Calculated properties

According to r2SCAN+rVV10, ZrNbTe4 [No. 12] has a magnetization M of 0.00 μB per atom. According to r2SCAN+rVV10, Sr2Cu2HfSe5 [C2/m] has a magnetization M of 0.00 μB per atom. At the r2SCAN+U level, murdochite-type Ni6MnO8 [No. 225] (remark: the magnetic order is undecided) shows a magnetization M of 0.20 μB per atom. According to PBEsol, Ga2Al4O9 [P-3c1] has a magnetization M of 0.00 μB per atom. At the r2SCAN+rVV10 level, beta-Mg2P2O7 [No. 12] shows a magnetization M of 0.00 μB per atom. According to r2SCAN+rVV10, BaZn2O3 [No. 36] has a magnetization M of 0.00 μB per atom. At the PBEsol level, V2GaN MAX phase shows a magnetization M of 0.00 μB per atom. According to r²SCAN, Mg2Co5B4 [No. 55] has a magnetization M of 0.32 μB per atom. According to r2SCAN+U, Ba3V2O7 [No. 139] has a magnetization M of 0.00 μB per atom. At the r2SCAN+rVV10 level, Cs2Zn3S4 [No. 72] shows a magnetization M of 0.00 μB per atom. At the r2SCAN+rVV10 level, BaCu2Se3 [No. 11] shows a magnetization M of 0.00 μB per atom. According to HSE06, Ba4Hf3O10 [I4/mmm] has a magnetization M of 0.00 μB per atom.